[transition-state theory on r2SCAN+rVV10] amorphous HfO2 surface bearing 6.7 OH groups per nm², reaction [C2H4S2]H* + HfCl4 → [C2H4S2]HfCl3* + HCl at a full inhibitor layer of 1,2-ethanedithiol (bound by ethanedithiol + OH* → C2H5S2* + H2O; 3.3 per nm²), less one molecule per cell,, 1.19 nm² supercell, gas pressure 10 Pa (remark: not checked against measurements; one patch of a glass that a learned potential made; with estimated vibrations): log10 A (s⁻¹), reaction from the adsorbed state, 250 °C = 13.8, lg(k/s⁻¹) for the reaction starting from the adsorbed state, 250 °C = 1.8
[transition-state theory on rev-vdW-DF2//r2SCAN+rVV10] clean TiN(100), reaction MoO2(acac)2 → C10H13MoO6* + H* (by C-H scission, on the surface's metal atoms; MoO2(acac)2 = bis(acetylacetonato)dioxomolybdenum) at a full inhibitor layer of butanethiol (bound by BuSH → C4H9S* + ½ H2; 5.6 per nm²), 1.78 nm² supercell, gas pressure 10 Pa (remark: not checked against measurements; from a constrained structure, not a true saddle; its electronic state is in doubt; the reference layer relaxed to a lower form; with estimated vibrations): Arrhenius activation energy referenced to the adsorbed state at 250 °C = 4.14 eV, lg(k/s⁻¹) for the reaction starting from the adsorbed state, 250 °C = -30.8